First-principles data

Q: What does GGA-PBEsol give for a neutral La vacancy in LaCuGa3 (I4mm) (25-atom cell, from the pure elements)?
A: The E_form is 4.3 eV.

Q: What does optB88-vdW give for a neutral missing copper atom in CuAl7 (#12) (32-atom cell, Al-rich) (remark: doubtful: it includes the strain energy of another functional's geometry)?
A: The E_form is 0.4 eV.

Q: What does PET-MAD-S 1.6 (machine-learned potential) give for a neutral missing nitrogen atom in TiNbCN (#160) (28-atom cell, from the pure elements)?
A: The E_form is 2.1 eV.

Q: What does r²SCAN give for a neutral missing selenium atom in Sc2O2Se (#139) (45-atom cell, from the pure elements)?
A: The E_form is 3.7 eV.

Q: What does r²SCAN+D3(BJ)-ATM give for a neutral interstitial hydrogen atom in 2H-GeC (48-atom cell, Ge-rich) (remark: doubtful: it includes the strain energy of another functional's geometry)?
A: The E_form is 2.8 eV.

Task: estimate the DFT-LDA result for a neutral Zr vacancy (site 2 of 2) in Zr2GeSiO8 (Cmm2) (24-atom cell, from the pure elements) (remark: doubtful: it includes the strain energy of another functional's geometry).
Answer: E_form 16.1 eV

Q: What does DFT-LDA give for a neutral O interstitial in NbW2ReS8 (Pmm2) (24-atom cell, from the pure elements) (remark: doubtful: it includes the strain energy of another functional's geometry)?
A: The E_form is 0.1 eV.

Task: estimate the MACE-MPA-0 (machine-learned potential) result for neutral antisite chromium on the tungsten sublattice (next to 1 C and 4 N) in W2Cr2CN (#99) (24-atom cell, from the pure elements).
Answer: E_form -0.6 eV